Simulation summary

- Y3AlO6 [R3, rhombohedral]: PBE average volume per atom 12.9 Å³ per atom
- NbW2Mo [Pm, monoclinic]: PBE D(E) averaged from about 0.2 eV below to about 0.2 eV above E_F 0.427 states/eV per atom, average electron speed at the Fermi level 7.438 10⁵ m/s, G_H 115.0 GPa, VRH Young's modulus 300.6 GPa, Poisson's ratio (Voigt–Reuss–Hill average) 0.306, isotropic aggregate V_P 5.420 km s⁻¹
- GeSi2 [Imma, orthorhombic], at 3 GPa: GFN1-xTB (tight binding) average volume per atom 21.9 Å³ per atom
- TaCrC2 [R-3m, rhombohedral]: PBEsol magnetic moment per atom 0.40 μB/atom